{"compound": "Cu₅Ge", "space_group": "Cmmm", "method": "PET-MAD-S 1.6 (machine-learned potential)", "remark": "without LO-TO splitting", "maximum zone-center phonon frequency (no LO-TO splitting) [1/cm]": 225}
{"compound": "Zn₃YCa₂", "space_group": "P4/mmm", "method": "PBEsol", "remark": "without LO-TO splitting", "maximum zone-center phonon frequency (no LO-TO splitting) [1/cm]": 177}
{"compound": "PtMo₂Ti₃", "space_group": "P4/mmm", "method": "PET-OMat-S (machine-learned potential)", "remark": "without LO-TO splitting", "maximum zone-center phonon frequency (no LO-TO splitting) [1/cm]": 273}
{"compound": "Sc4WRu5", "space_group": "P4/mmm", "method": "SevenNet-l3i5 (machine-learned potential)", "remark": "without LO-TO splitting", "maximum zone-center phonon frequency (no LO-TO splitting) [1/cm]": 258}
{"compound": "SnVO₂", "space_group": "R3̄m", "method": "CHGNet 0.3.0 (machine-learned potential)", "remark": "without LO-TO splitting", "maximum zone-center phonon frequency (no LO-TO splitting) [1/cm]": 436}
{"compound": "OsRuSrO₆", "space_group": "P312", "method": "PBEsol", "remark": "doubtful; without LO-TO splitting", "maximum zone-center phonon frequency (no LO-TO splitting) [1/cm]": 643}
{"compound": "Ti6AuGa5", "space_group": "Immm", "method": "PET-MAD-S 1.6 (machine-learned potential)", "remark": "without LO-TO splitting", "maximum zone-center phonon frequency (no LO-TO splitting) [1/cm]": 281}
{"compound": "SnAg₂Se₂Te", "space_group": "Cmc2₁", "method": "PBEsol", "remark": "without LO-TO splitting", "maximum zone-center phonon frequency (no LO-TO splitting) [1/cm]": 233}
{"compound": "VNbC", "space_group": "C2/m", "method": "PET-OMAD-S (machine-learned potential)", "remark": "without LO-TO splitting", "maximum zone-center phonon frequency (no LO-TO splitting) [1/cm]": 704}
{"compound": "Ta₂AlScO₈", "space_group": "Cmmm", "method": "PBEsol", "remark": "without LO-TO splitting", "maximum zone-center phonon frequency (no LO-TO splitting) [1/cm]": 824}
{"compound": "Hf₄Sb₂AsP", "space_group": "P3̄m1", "method": "PET-OMAD-S (machine-learned potential)", "remark": "without LO-TO splitting", "maximum zone-center phonon frequency (no LO-TO splitting) [1/cm]": 376}
{"compound": "Na3TaS4", "space_group": "I-42m", "method": "PBEsol", "remark": "without LO-TO splitting", "maximum zone-center phonon frequency (no LO-TO splitting) [1/cm]": 434}
{"compound": "KTlS", "space_group": "P21/m", "method": "SevenNet-0 (machine-learned potential)", "remark": "without LO-TO splitting", "maximum zone-center phonon frequency (no LO-TO splitting) [1/cm]": 180}
{"compound": "Pb₅STe₄", "space_group": "R3̄m", "method": "PBEsol", "remark": "without LO-TO splitting", "maximum zone-center phonon frequency (no LO-TO splitting) [1/cm]": 181}
{"compound": "Hg₃STe₂", "space_group": "Cmc2₁", "method": "Stillinger-Weber (force field)", "remark": "without LO-TO splitting", "maximum zone-center phonon frequency (no LO-TO splitting) [1/cm]": 335}
{"compound": "Ni₂Sc₂Si", "space_group": "Immm", "method": "PET-OMat-S (machine-learned potential)", "remark": "without LO-TO splitting", "maximum zone-center phonon frequency (no LO-TO splitting) [1/cm]": 379}
{"compound": "Hf₂MgC", "space_group": "R3̄m", "method": "PBEsol", "remark": "without LO-TO splitting", "maximum zone-center phonon frequency (no LO-TO splitting) [1/cm]": 607}
{"compound": "Bi₂NiF₈", "space_group": "C2/m", "method": "rVV10", "remark": "not the ground state; without LO-TO splitting", "maximum zone-center phonon frequency (no LO-TO splitting) [1/cm]": 412}
{"compound": "Li₂HCl", "space_group": "R3̄m", "method": "PET-OMat-S+D3(BJ) (machine-learned potential)", "remark": "without LO-TO splitting", "maximum zone-center phonon frequency (no LO-TO splitting) [1/cm]": 800}
{"compound": "MgTl2Cl4", "space_group": "C2/m", "method": "PBEsol", "remark": "without LO-TO splitting", "maximum zone-center phonon frequency (no LO-TO splitting) [1/cm]": 282}
{"compound": "CuAuBa₂", "space_group": "Amm2", "method": "PET-OMat-S (machine-learned potential)", "remark": "without LO-TO splitting", "maximum zone-center phonon frequency (no LO-TO splitting) [1/cm]": 107}
{"compound": "HgZn4Te5", "space_group": "Imm2", "method": "MACE-MPA-0+D3(BJ) (machine-learned potential)", "remark": "without LO-TO splitting", "maximum zone-center phonon frequency (no LO-TO splitting) [1/cm]": 187}
{"compound": "V2Pt3Pd", "space_group": "Cmmm", "method": "MACE-MPA-0 (machine-learned potential)", "remark": "without LO-TO splitting", "maximum zone-center phonon frequency (no LO-TO splitting) [1/cm]": 211}
{"compound": "ZnPbSeTe", "space_group": "P3m1", "method": "rVV10", "remark": "without LO-TO splitting", "maximum zone-center phonon frequency (no LO-TO splitting) [1/cm]": 209}
{"compound": "SnZnIrSr", "space_group": "R3m", "method": "PBEsol", "remark": "without LO-TO splitting", "maximum zone-center phonon frequency (no LO-TO splitting) [1/cm]": 200}
{"compound": "In₂AgBa₂", "space_group": "C2/m", "method": "PET-OMAD-S (machine-learned potential)", "remark": "without LO-TO splitting", "maximum zone-center phonon frequency (no LO-TO splitting) [1/cm]": 143}
{"compound": "InNbZr₂", "space_group": "P4/mmm", "method": "PBEsol", "remark": "without LO-TO splitting", "maximum zone-center phonon frequency (no LO-TO splitting) [1/cm]": 199}
{"compound": "ZrHf₂N₂", "space_group": "R3m", "method": "PET-OMat-S (machine-learned potential)", "remark": "without LO-TO splitting", "maximum zone-center phonon frequency (no LO-TO splitting) [1/cm]": 472}
{"compound": "MoTaAs₂", "space_group": "P3̄m1", "method": "MACE-MPA-0 (machine-learned potential)", "remark": "without LO-TO splitting", "maximum zone-center phonon frequency (no LO-TO splitting) [1/cm]": 250}
{"compound": "Al₂CuPd₂Y₃Mg", "space_group": "Amm2", "method": "PET-MAD-S 1.6 (machine-learned potential)", "remark": "without LO-TO splitting", "maximum zone-center phonon frequency (no LO-TO splitting) [1/cm]": 265}
{"compound": "Sr₂P", "space_group": "Fd3̄m", "method": "MACE-MPA-0 (machine-learned potential)", "remark": "without LO-TO splitting", "maximum zone-center phonon frequency (no LO-TO splitting) [1/cm]": 239}
{"compound": "SnAg₂BaS₂Se₂", "space_group": "C2", "method": "PBEsol", "remark": "without LO-TO splitting", "maximum zone-center phonon frequency (no LO-TO splitting) [1/cm]": 332}